Calculated properties

crystal; case; theory; remark; distance from Y to its nearest atom [Å]
Y atom dissolved interstitially in amorphous SiOCN with 11% H content; defect charge +1, energetically preferred site of each cell, arithmetic mean over cells; DFT (r2SCAN); "this method missed its lab check; the glass is a bond-switching model"; 2.04
extra Y atom in FSG dielectric (SiOF) (7% F); defect charge +3, energetically preferred site of each cell, arithmetic mean over cells; DFT (r2SCAN); "this method missed its lab check; the glass is a bond-switching model"; 2.28
an extra Y atom in organosilicate glass (SiCOH) with one methyl group to three Si; charge +1, mean over cells' lowest sites; DFT (r2SCAN); "this method missed its lab check; the glass is a bond-switching model"; 2.06
an extra Y atom in amorphous sp²-bonded BN; charge +3, mean over cells' lowest sites; DFT (r2SCAN); "this method missed its lab check; the glass is a bond-switching model"; 2.22